## (101)-oriented α-cristobalite SiO₂ with 4.9 single surface silanol groups per square nanometer, etch step (*NH)SiF(CH3)2 + H2O(g) → *NH2 + SiF(CH3)2(OH)(g) (H2O breaking the last Si-N back bond), 1.63 nm² cell
transition-state theory on HSE06-D3(BJ)//r2SCAN+rVV10 with a CCSD(T) cluster correction results
remark: r2SCAN+rVV10 missed its lab check on barriers
log10 of the reaction rate per free site in s⁻¹ from the gas phase at 1 Torr and 25 °C: -11.6
log10 of the reaction rate per free site in s⁻¹ from the gas phase at 1 Torr and 250 °C: -5.6
log10 of the reaction rate per free site in s⁻¹ from the gas phase at 1 Torr and 600 °C: -2.4
log10(k/s⁻¹) for barrier crossing from the adsorbed state at 25 °C: -8.4
log10(k/s⁻¹) for barrier crossing from the adsorbed state at 250 °C: 0.7
log10(k/s⁻¹) for barrier crossing from the adsorbed state at 600 °C: 5.5